First-principles data

crystal & system & functional & result \\
\hline
gaseous HCS⁺ & singlet, cation of: thioformyl radical & ωB97X-D3(BJ) & Hirshfeld charge of the carbon atom 0.23 e; Hirshfeld charge of the sulfur atom 0.57 e; Hirshfeld charge of the hydrogen atom 0.20 e \\
gaseous CClI2⁻ & singlet, anion of: chlorodiiodomethyl radical & ωB97X-D3(BJ) & Hirshfeld charge of the carbon atom -0.26 e; Hirshfeld charge of the chlorine atom -0.20 e; Hirshfeld (stockholder) charge of each I atom -0.27 e \\
gaseous CHFCl2⁺ & doublet, cation of: dichlorofluoromethane & ωB97X-D3(BJ) & Hirshfeld charge of the carbon atom 0.17 e; Hirshfeld charge of the hydrogen atom 0.13 e; Hirshfeld charge of the fluorine atom 0.02 e; Hirshfeld (stockholder) charge of each Cl atom 0.34 e; net Hirshfeld spin population at the C site 0.02; net Hirshfeld spin population at the H site 0.00 \\
gaseous CHFBrI⁺ & doublet, rearranged, cation of: bromofluoroiodomethane & ωB97X-D3(BJ) & Hirshfeld charge of the carbon atom 0.08 e; Hirshfeld charge of the hydrogen atom 0.11 e; Hirshfeld charge of the fluorine atom -0.01 e; Hirshfeld charge of the bromine atom 0.28 e; Hirshfeld charge of the iodine atom 0.53 e; net Hirshfeld spin population at the C site 0.02 \\
gaseous CHFBr & name: bromofluoromethyl radical & ωB97X-D3(BJ) & Hirshfeld charge of the carbon atom 0.00 e; Hirshfeld charge of the hydrogen atom 0.07 e; Hirshfeld charge of the fluorine atom -0.07 e; Hirshfeld charge of the bromine atom 0.00 e; net Hirshfeld spin population at the C site 0.68; net Hirshfeld spin population at the H site 0.05 \\
gaseous CFI3⁻ & doublet, anion of: fluorotriiodomethane & ωB97X-D3(BJ) & Hirshfeld charge of the carbon atom -0.06 e; Hirshfeld charge of the fluorine atom -0.08 e; Hirshfeld (stockholder) charge of each I atom -0.28 e; net Hirshfeld spin population at the C site 0.15; net Hirshfeld spin population at the F site -0.01; Hirshfeld spin on each I 0.28 \\
gaseous CHFClBr & name: bromochlorofluoromethane & ωB97X-D3(BJ) & Hirshfeld charge of the carbon atom 0.06 e; Hirshfeld charge of the hydrogen atom 0.07 e; Hirshfeld charge of the fluorine atom -0.08 e; Hirshfeld charge of the chlorine atom -0.03 e; Hirshfeld charge of the bromine atom -0.02 e \\
gaseous CF3Cl & name: chlorotrifluoromethane & ωB97X-D3(BJ) & Hirshfeld charge of the carbon atom 0.23 e; Hirshfeld (stockholder) charge of each F atom -0.07 e; Hirshfeld charge of the chlorine atom -0.01 e \\
gaseous CBrI3⁻ & doublet, anion of: bromotriiodomethane & ωB97X-D3(BJ) & Hirshfeld charge of the carbon atom -0.17 e; Hirshfeld charge of the bromine atom -0.12 e; lowest net atomic charge on I from Hirshfeld population analysis -0.46 e; most positive iodine Hirshfeld atomic charge -0.12 e; net Hirshfeld spin population at the C site 0.30; net Hirshfeld spin population at the Br site 0.06 \\
gaseous CF3I⁺ & doublet, cation of: trifluoroiodomethane & ωB97X-D3(BJ) & Hirshfeld charge of the carbon atom 0.29 e; Hirshfeld (stockholder) charge of each F atom 0.01 e; Hirshfeld charge of the iodine atom 0.67 e; net Hirshfeld spin population at the C site 0.00; Hirshfeld spin on each F 0.01; net Hirshfeld spin population at the I site 0.99 \\
gaseous CFI⁺ & doublet, cation of: fluoroiodomethylene & ωB97X-D3(BJ) & Hirshfeld charge of the carbon atom 0.26 e; Hirshfeld charge of the fluorine atom 0.14 e; Hirshfeld charge of the iodine atom 0.59 e; net Hirshfeld spin population at the C site 0.63; net Hirshfeld spin population at the F site 0.12; net Hirshfeld spin population at the I site 0.24 \\
gaseous COBr2⁻ & doublet, anion of: carbonyl bromide & ωB97X-D3(BJ) & Hirshfeld charge of the carbon atom 0.05 e; Hirshfeld charge of the oxygen atom -0.20 e; Hirshfeld (stockholder) charge of each Br atom -0.43 e; net Hirshfeld spin population at the C site 0.27; net Hirshfeld spin population at the O site -0.04; Hirshfeld spin on each Br 0.38 \\